{"compound": "trigonal WNbAl10", "space_group": "No. 149", "method": "DFT-PBEsol", "remark": "doubtful", "DOS near EF (about ±0.4 eV) [states/eV per atom]": 0.293}
{"compound": "Nb8Al2C3N3", "space_group": "P-3m1", "method": "DFT-PBE", "V/N [Å³ per atom]": 12.8}
{"compound": "PdPtCo2O4", "space_group": "C2/m", "method": "SevenNet-l3i5 (machine-learned potential)", "K0 [GPa]": 238}
{"compound": "monoclinic WMo5N6", "space_group": "No. 12", "system": "+2.25% [100]/[001] shear strain", "method": "WC", "DOS near EF (about ±0.4 eV) [states/eV per atom]": 0.484}
{"compound": "rhombohedral Ga2SeS", "space_group": "No. 160", "method": "DFT (LDA)", "V/N [Å³ per atom]": 22.2}
{"compound": "Ca2NiSi2O7", "space_group": "P-421m", "method": "PBE+U", "lattice constant a [Å]": 7.902, "lattice parameter c [Å]": 5.027}
{"compound": "FeBr2", "system": "two-dimensional (2D) nanosheet", "method": "RPBE", "magnetic moment [μ_B/atom]": 1.33}
{"compound": "monoclinic In4P2AsSb", "space_group": "No. 5", "method": "DFT-PBE", "E_f [eV atom⁻¹]": -0.18}